First-principles data

r2SCAN+D3(BJ) gives trigonal TaTi₃S₄Se₄ (space group P3m1, No. 156) a bulk modulus of 44 GPa. DFT-r2SCAN predicts that orthorhombic HfCoZnIn (space group Imm2, No. 44) has a density of 10.93 g/cm³, a mean distance to the nearest neighbour of 2.741 Å and a mean distance from Hf to its 8 nearest neighbours of 2.741 Å. DFT-PBEsol gives tetragonal Al₂LaInSi (space group I4mm, No. 107) a volume of 21.2 Å³ per atom. AM05 gives rhombohedral ordered In₀.₂₅Al₀.₇₅P₀.₂₅Sb₀.₇₅ (space group R3m, No. 160) (-1% uniaxial strain parallel to [112̄0]) a calculated band gap of 0.25 eV. r2SCAN+rVV10 gives tetragonal Co₂NiAl (space group P4/mmm, No. 123) (-2% uniaxial strain parallel to [110]) a calculated band gap of 0.00 eV. SCAN+rVV10 gives hexagonal Li₅Pd (space group P6̄2m, No. 189) a density of states within about 0.2 eV of the Fermi level of 0.319 states/eV per atom. MACE-MPA-0 (machine-learned potential) gives tetragonal Zr₅Hg (space group P4/mmm, No. 123) (in the unit cell of Zr₅Zn) a lowest optical phonon at the zone centre (negative if imaginary) of 58.42 cm⁻¹. GAM gives chalcopyrite MgSnP₂ a volume of 25.2 Å³ per atom. BEEF-vdW gives rhombohedral strontium carbonate (space group R3m, No. 160) (+2% [11̄00] uniaxial strain, lateral dimensions fixed) a calculated band gap of 4.53 eV. DFT-r2SCAN predicts that rhombohedral In₇P₂As₃Sb₂ (space group R3m, No. 160) has an energy of formation of -0.31 eV per atom. BEEF-vdW predicts that tetragonal Ag₂SbAlSe₄ (space group I4̄, No. 82) (remark: without LO-TO splitting) has a top optical phonon of 315 cm⁻¹. HISS predicts that orthorhombic Cd₂PtAg (space group Pmmm, No. 47) (in the unit cell of Mg₂PtAg) has a density of states within about 0.2 eV of the Fermi level of 0.236 states/eV per atom and a mean Fermi velocity of 12.09 10⁵ m/s. DFT-PBEsol predicts that triclinic ordered Al₀.₅In₀.₅Te₀.₅S₂.₅ (space group P1, No. 1) has an elastic Debye temperature of 215.7 K. DFT-r2SCAN gives rock-salt titanium(III) nitride (space group Fm3̄m, No. 225) (+2% equibiaxial strain in (111), other strain components zero) a mean distance to the nearest neighbour of 2.145 Å, a shortest distance from N to its first shell of neighbours of 2.145 Å and a longest distance from N to its first shell of neighbours of 2.145 Å. PET-OMat-S (machine-learned potential) predicts that tetragonal Hf₂Mn (space group I4/mmm, No. 139) (in the unit cell of Ta₂Mn) has a lowest optical phonon at the zone centre (negative if imaginary) of 112.4 cm⁻¹. MACE-MPA-0 (machine-learned potential) gives pyrochlore Lu2V2O7 (space group Fd-3m) (+2.4% uniaxial strain along [110]) a volume of 11.4 Å³ per atom. DFT-PBEsol predicts that tetragonal KNaS (space group P4/nmm, No. 129) has a static permittivity of 9.0. DFT (LDA) gives RbLiO (space group F-43m) a mean electron mass of 0.41 electron masses. DFT-PBEsol predicts that rhombohedral PdPt₂As₂ (space group R3̄m, No. 166) (in the unit cell of PdPt₂Sb₂) has a lowest optical phonon at the zone centre (negative if imaginary) of -56.59 cm⁻¹. PET-OMAD-S (machine-learned potential) predicts that tetragonal TaAuAl (space group I4mm, No. 107) has a lowest optical phonon at the zone centre (negative if imaginary) of 87.75 cm⁻¹. DFT-HSE06 predicts that rhombohedral BaLa₂SnO₆ (space group R3, No. 146) has a calculated smallest direct gap of 5.070 eV. r2SCAN+rVV10 predicts that Sn2Ge2Se3Te (space group Pm) has a lattice constant a of 4.713 Å, a lattice constant b of 4.026 Å, a lattice constant c of 11.37 Å, a density of 5.752 g/cm³, a mean distance to the nearest neighbour of 2.652 Å and a β of the conventional cell of 90.05 °. DFT-PBEsol gives orthorhombic ZrTiPbN₂ (space group Cmcm, No. 63) a density of 7.205 g/cm³, a mean distance to the nearest neighbour of 2.281 Å, a lattice constant a of 5.130 Å, a lattice constant b of 13.14 Å, a lattice constant c of 5.120 Å and a mean distance from the N site to its 4 nearest neighbours of 2.026 Å. Stillinger-Weber (force field) predicts that Hg4Se3Te (space group R3m) (+2.4% biaxial strain in the (11-20) plane, other dimensions held) (remark: without LO-TO splitting) has a top optical phonon of 203 cm⁻¹.